crystal & case & theory & ¹¹B isotropic HFCC [MHz] & axial part b of the boron-11 hyperfine tensor (where A∥ = a + 2b) [MHz] & ¹¹B nuclear quadrupole coupling eQV_zz/h [MHz] & spin density integrated over the atom's Voronoi cell [electrons] \\
\hline
h-BN & Mg$_{B}$–N$_{B}$ center, at the measured lattice, charge +2, spin 1/2, about C1 symmetry, nucleus: B with 3 N at 1.43 to 1.46 Å, 1.43 Å from the atom with the most spin & DD-PBE0 on HSE06 geometries & -15.2 & 5.40 & 3.69 & 0.007 \\